Computed values

1. a (110) superlattice of rutile TiO2 and HfO2, 1 and 1 cation planes in turn, stress-free, space group Pm, the ideal rutile cell's axes a ≤ b: LDA (remark: not checked against measurements; the cell is polar, so this may be a frozen ferroelectric's response; undoped rutile TiO2 comes out much too soft) ionic polarization from formal charges 18.8 μC/cm²
2. gas-phase dissociative ionization e⁻ + ZrF2(NMe2)2 → ZrF(NMe2)2⁺ + F + 2 e⁻: B2GP-PLYP-D3(BJ)//ωB97X-D3(BJ) (remark: not checked against measurements) thermochemical threshold energy at 0 K 12.50 eV
3. dehydrated amorphous SiO2 surface exposing strained silicon atoms and bearing 1.4 free OH groups per square nanometer, surface O atom (bonded to Si, and to Zr of the adsorbate; 0.4 Å below the adsorbate-free surface's top heavy atom) beside reacted Zr(NEtMe)4 (split into C9H24N3Zr (on O and Si) and C3H8N (on Si)), areal coverage of 0.69 per square nanometer: HSE06 ΔSCF on r²SCAN+rVV10 geometries (remark: its lab check passed, but had no case like this; one small patch, and a learned potential made the glass; the surface is metastable, as it has a lower form; other products may be lower) core-level O 1s binding energy (from the vacuum level of the adsorbate-free surface, calibrated to one measured line) 535.34 eV, core-level O 1s binding-energy shift (relative to the substrate's own line) -2.82 eV
4. single Si-for-Mo substitution in the uppermost atomic plane of Mo(100): rev-vdW-DF2 (remark: this method missed its lab check on pure metals) substitution energy (Si taken from solid Si, Mo returned to solid Mo) -1.65 eV, segregation energy (from the like site 4.6 Å deep, negative if this site is favored) -1.58 eV
5. displacement of 2 H2O from [Sr(H2O)9]²⁺ by Cl⁻ to yield [SrCl(H2O)7]⁺ in water: LC-ωPBE-D3(BJ)/SMD//B3LYP-D4 with no outer waters (remark: the same calculation in ωB97M-V/SMD missed its lab check; the method's mean absolute error on like measurements is 8.8 log units) log10 of the binding constant at 25 °C 5.3
6. AlN (10-10) surface, NH2:Al = 1:1 and H:N = 1:1 in the top layer, NH2 on Al and H on N, reaction N-H* + WF6 → N-WF5* + HF (first ligand exchange), 0.93 nm² supercell: HSE06-D3(BJ)//r²SCAN+rVV10 (remark: not checked against measurements; other bonds change too) adsorption energy before reaction (negative if bound) -1.45 eV, reaction energy (from the separated reactants to the separated products) -1.38 eV, reaction energy (from the separated reactants to the adsorbed products, before desorption) -1.79 eV, desorption energy of the gaseous product 0.41 eV
7. beta-trisilicon tetranitride, Au(Si), net magnetization 0 μB (q = -1), 1 μB (q = -2), metastable geometry for q = -1: HISS mass-weighted displacement ΔQ between the charge states (-1/-2) 3.02 amu^½ Å, largest displacement of an atom between the charge states (-1/-2) 0.20 Å
8. an isolated pair of neutral Mn and Te atoms, lowest electronic state found, the interaction energy over the bare nuclei's repulsion: scalar-relativistic r²SCAN (remark: not checked against measurements) screening function (2.2 Å apart) -0.000283
9. atomic hydrogen adsorbed on nickel (111): rev-vdW-DF2 net Bader charge on the adsorbate -0.24 e, work function change on adsorption (one adsorbate per 0.85 nm²) 0.01 eV, highest harmonic wavenumber of the adsorbate 1125 cm-1
10. gaseous FeF(CO)⁻, anion of: carbonylfluoroiron: ωB97M-V//ωB97X-D3(BJ) (remark: spin-contaminated) ground-state spin multiplicity 3
11. Li dissolved interstitially in a-SiCN:H with 21% H, q = +1, average of the lowest-energy sites of the cells: r2SCAN (remark: this method missed its lab check; the glass is a bond-switching model; the guest binds to a flaw of the glass in some cells) distance from Li to its nearest atom 1.94 Å
12. aqueous conversion of [Hg(NH3)(H2O)5]²⁺ (distorted octahedral, singlet) to [Hg(NH3)(H2O)3]²⁺ (seesaw, singlet), balancing H2O in the liquid state: r²SCAN-D4/SMD//B3LYP-D4 with no outer waters (remark: not checked against measurements) standard Gibbs energy change at 25 °C 1.3 kJ/mol
13. gas-phase DEA channel BCl2(NSi2H6) + e⁻ → BCl(NSi2H6)⁻ (rearranged) + Cl: ωB97M-V//ωB97X-D3(BJ) (remark: not checked against measurements) thermochemical threshold energy at 0 K 2.54 eV
14. planar-constrained hexagonal h-GaN with 16.7% of the cations replaced by La, lattice-matched in plane to wurtzite (0001), biaxially strained by +2%, one SQS supercell (Ga40La8N48): r2SCAN (remark: not checked against measurements) lattice constant a 3.388 Å, lattice constant c 5.257 Å
15. atomic Zn adsorbed on Ru(0001) precovered with 11.8 O per nm², 1.02 nm² cell: RPBE//rev-vdW-DF2 (remark: the same calculation in rev-vdW-DF2 missed its lab check on clean surfaces) adsorption energy (negative if bound) -0.13 eV, change in adsorption energy from the clean surface (positive if weaker) 1.05 eV
16. copper–indium neutral-atom pair in isolation, energetically most favorable electronic state identified: scalar-relativistic r²SCAN highest occupied orbital energy (2.2 Å apart) -4.54 eV
17. clean NiSi(010) surface (indexed in Pnma with b as the shortest axis), Si atom (in Cl2HSi; bonded to H and 2 Cl, and to Si of the surface) of reacted SiHCl3 (split into Cl2HSi (on Ni and Si) and Cl (on Si)), areal coverage of 0.89 per square nanometer: RPBE ΔSCF on r²SCAN+rVV10 geometries (remark: its lab check passed, but had no case like this; the thin slab distorts; the surface is metastable, as it has a lower form; other products may be lower) core-level Si 2p3/2 binding energy (from the Fermi level, calibrated to one measured line) 101.34 eV, core-level Si 2p3/2 binding-energy shift (relative to the substrate's own line) 1.66 eV
18. asymmetric 48.6° grain boundary (2 -5 0)/(-14 -1 8) (Σ87) in L12 Al3Sc: r2SCAN excess volume per area 0.48 Å, shortest Al-Al distance 2.52 Å, shortest Al-Sc distance 2.67 Å, shortest Sc-Sc distance 3.08 Å
19. W(NtBu)2(NMe2)2 adsorbed on Si0.5Ge0.5(100)-(2×1), with one Cl on each dimer atom, molecularly adsorbed at 0.41 per nm²: HSE06-D3//r²SCAN+rVV10 (remark: not checked against measurements; the gap nearly closes, so it's sensitive to the cell and method; one random arrangement of the alloy) adsorption energy (negative if bound) -0.67 eV
20. Al (aluminium) in Fm-3m, No. 225, Ta-O pair (Ta on Al's site and interstitial O), supercell size: 108 sites: RPBE on rescaled r²SCAN geometries (remark: not checked against measurements; takes r2SCAN's k-mesh correction, which is too large for this functional; the interaction reaches far, so further shells and periodic images may matter) binding energy (of the most stable configuration found, positive if they attract) 0.110 eV
21. Al7BN8 in Cm, No. 8, Y(Al), ordered-alloy cell, site 4b, N coordination number 4, mean interatomic distance to these N atoms 1.90 Å: r2SCAN Bader charge of the Y atom (defect charge +3) 2.03 e, Bader charge of the Y atom (defect charge +2) 2.04 e, Bader charge of the Y atom (defect charge 0) 1.97 e, Bader charge of the Y atom (defect charge -1) 1.79 e, Bader charge of the Y atom (defect charge -2) 1.83 e
22. a 4-atom W cluster on a free monolayer of MoS2, with one top S in 16 missing, lowest flat-lying form: r²SCAN+rVV10 (remark: the flat form isn't level) shortest W-W distance within the cluster 2.28 Å, shortest distance to a surface S atom 2.34 Å, net Bader charge on the cluster 1.43 e, net Hirshfeld spin moment on the cluster 0.0 μB, adhesion energy against the free cluster frozen in this shape (positive if bound) 7.65 eV
23. cleavage of bromine from surface-bound SiBrCl2, with SiCl2 and Br both staying adsorbed, on tetragonal MoSi2(112) terminated by silicon: optB88-vdW//rev-vdW-DF2 (remark: the same calculation in rev-vdW-DF2 missed its lab check) activation barrier from the adsorbed reactant 0.28 eV
24. SiF3CH3_ads → SiF2CH3_ads + F_ads on silicon-terminated NiSi2(111): harmonic transition-state theory on RPBE//rev-vdW-DF2 log10 of the backward rate constant in s⁻¹ (300 °C, per site at unit coverages) -2.6, log10 of the reaction probability per collision from the gas (300 °C) -17.6